Simulation summary

transition-state theory on r2SCAN+rVV10 run on amorphous SiO2 with a surface F coverage of 4.1 nm⁻², etch step (*O)2SiF2 + CF4(g) → (*O)SiF3 + *OCF3 (CF4 breaking the Si-O back bond), Si site with initial bond lengths Si-F 1.56, 1.58 Å and Si-O 1.60, 1.61 Å, breaking the 1.61 Å bond, 1.45 nm² cell (remark: this method missed its lab check on barriers; one patch of a glass that a learned potential made; one site of one small amorphous model; the surface is metastable, as it has a lower form) finished: log10 of the elementary-step rate per free surface site in s⁻¹ from the gas at p = 1 Torr and T = 25 °C = -46.7, log10 of the elementary-step rate per free surface site in s⁻¹ from the gas at p = 1 Torr and T = 250 °C = -25.8, log10 of the elementary-step rate per free surface site in s⁻¹ from the gas at p = 1 Torr and T = 600 °C = -14.5, log10 of the elementary-step rate constant in s⁻¹ from the adsorbed state at T = 25 °C = -41.5, log10 of the elementary-step rate constant in s⁻¹ from the adsorbed state at T = 250 °C = -18.7, log10 of the elementary-step rate constant in s⁻¹ from the adsorbed state at T = 600 °C = -6.5
transition-state theory on r2SCAN+rVV10 run on Si(111) covered by 1 ML F (one per top Si atom), etch step (*Si)SiF3 + HF(g) → *SiH + SiF4(g) (HF breaking the last Si-Si back bond; once the site has reacted with 2 F2), 1.15 nm² slab cell (remark: this method missed its lab check on barriers; a lower path may exist; an adsorbed atom starts beneath the surface) finished: log10 of the gas-surface reaction rate per open site in s⁻¹ at 1 Torr and 25 °C, gas phase as the initial state = -17.7, log10 of the gas-surface reaction rate per open site in s⁻¹ at 1 Torr and 250 °C, gas phase as the initial state = -9.0, log10 of the gas-surface reaction rate per open site in s⁻¹ at 1 Torr and 600 °C, gas phase as the initial state = -4.2, log10 k_ads→TS (s⁻¹) at 25 °C, adsorbed state as reactant = -12.1, log10 k_ads→TS (s⁻¹) at 250 °C, adsorbed state as reactant = -1.5, log10 k_ads→TS (s⁻¹) at 600 °C, adsorbed state as reactant = 4.1
transition-state theory on RPBE//r2SCAN+rVV10 run on Si0.5Ge0.5(100)-(2×1), with one H on each dimer atom, etch step (*Ge)(*GeH)(*Si)SiH + H2O(g) → (*Ge)(*GeH)(*Si)Si(OH) + H2(g) (H2O replacing H), at a site where one Si atom starts bonded to H at 1.49, Si at 2.36, Ge at 2.40, Ge at 2.45 Å, 1.22 nm² cell (remark: r2SCAN+rVV10 missed its lab check on barriers; one random arrangement of the alloy) finished: log10 of the gas-surface reaction rate per open site in s⁻¹ at 1 Torr and 25 °C, gas phase as the initial state = -24.5, log10 of the gas-surface reaction rate per open site in s⁻¹ at 1 Torr and 250 °C, gas phase as the initial state = -12.8, log10 of the gas-surface reaction rate per open site in s⁻¹ at 1 Torr and 600 °C, gas phase as the initial state = -6.5